Task: estimate the PBEsol result for LaLuPS [#160].
Answer: lowest ω_opt(Γ) (< 0 if imaginary) 105.5 cm-1, e-ph resistivity at room temperature (I ∥ ab) 15.28 micro-ohm cm, phonon resistivity ρph parallel to c at room temperature 13.95 micro-ohm cm, λ 0.254 and conduction-electron mean free path at room temperature 11.57 nm

Task: estimate the PET-OMAD-S (machine-learned potential) result for Mn2P [I4/mcm] (+3.6% shear strain between [001] and [110]).
Answer: lowest ω_opt(Γ) (< 0 if imaginary) 193.8 cm-1

Q: What does MEAM (force field) give for w-aluminum nitride (-0.5% uniaxial strain along [0001])?
A: The lowest ω_opt(Γ) (< 0 if imaginary) is 199.4 cm-1.

Task: estimate the PBEsol result for NbVO5 [#40] (+1.2% biaxial strain in the (001) plane).
Answer: lowest ω_opt(Γ) (< 0 if imaginary) 35.60 cm-1, average ε∞ 3.675 and directionally averaged long-wavelength refractive index 1.917

Task: estimate the PBEsol result for BaPdAg2 [#166].
Answer: lowest ω_opt(Γ) (< 0 if imaginary) 45.80 cm-1

Task: estimate the vdW-DF-cx result for NiNb [P21/m].
Answer: lowest ω_opt(Γ) (< 0 if imaginary) 113.0 cm-1

Q: What does r2SCAN give for MnAuGa [#194]?
A: The lowest ω_opt(Γ) (< 0 if imaginary) is -26.75 cm-1.

Task: estimate the HSE06 result for InBiO2 [P63/mmc] (-2.4% biaxial strain in the (11-20) plane).
Answer: lowest ω_opt(Γ) (< 0 if imaginary) 32.60 cm-1